compound & case & method & remark & thermochemical threshold at 0 K [eV] \\
\hline
the gas-phase dissociative ionization e⁻ + Ga(EtCp)Me → GaMe + EtCp⁺ + 2 e⁻ & - & ωB97M-V//ωB97X-D3(BJ) & not checked against measurements; a ground state's spin is unsure & 9.05 \\
the gas-phase dissociative ionization e⁻ + TaO(NH2)2 → Ta(NH2)2⁺ + O + 2 e⁻ & - & ωB97M-V//ωB97X-D3(BJ) & not checked against measurements; a ground state's spin is unsure & 14.59 \\
the gas-phase ion-pair formation e⁻ + Ru(cod)(CO) → Ru(cod)⁻ + CO⁺ + e⁻ & cod: 1,5-cyclooctadiene & ωB97M-V//ωB97X-D3(BJ) & not checked against measurements & 15.69 \\
gas-phase dissociative ionization e⁻ + AlCl2(OtBu) → AlCl2 + OtBu⁺ (rearranged) + 2 e⁻ & - & ωB97M-V//ωB97X-D3(BJ) & not checked against measurements & 10.82 \\
the gas-phase dissociative electron attachment e⁻ + Si(SiH3)F2 → SiF2 + SiH3⁻ & - & PBE0-D3(BJ)//ωB97X-D3(BJ) & not checked against measurements & 0.05 \\
gas-phase dissociative ionization e⁻ + Ge(NHMe)4 → Ge(NHMe)3 + NHMe⁺ (rearranged) + 2 e⁻ & - & PBE0-D3(BJ)//ωB97X-D3(BJ) & not checked against measurements & 9.33 \\
gas-phase dissociative ionization e⁻ + MoCl3(PMe3) → MoCl2(PMe3)⁺ + Cl + 2 e⁻ & - & r²SCAN-D4//ωB97X-D3(BJ) & not checked against measurements; a ground state's spin is unsure & 10.42 \\
gas-phase ion-pair formation e⁻ + Ru(C6H6)(chd) → Ru(C6H6)⁻ + chd⁺ + e⁻ & chd: 1,3-cyclohexadiene & B2GP-PLYP-D3(BJ)//ωB97X-D3(BJ) & not checked against measurements & 11.55 \\
the gas-phase dissociative ionization e⁻ + In(MeCp)Me → InMe⁺ + MeCp + 2 e⁻ & - & PBE0-D3(BJ)//ωB97X-D3(BJ) & not checked against measurements & 8.41 \\
the gas-phase dissociative ionization e⁻ + WHCl → WCl⁺ + H + 2 e⁻ & - & B2GP-PLYP-D3(BJ)//ωB97X-D3(BJ) & not checked against measurements & 10.81 \\
the gas-phase dissociative electron attachment e⁻ + MnO2F → MnO2⁻ + F & - & r²SCAN-D4//ωB97X-D3(BJ) & not checked against measurements; a ground state's spin is unsure & 2.53 \\
gas-phase dissociative electron attachment e⁻ + EtOH → C2H5 + OH⁻ & parent molecule: ethanol & ωB97M-V//ωB97X-D3(BJ) & not checked against measurements & 2.26 \\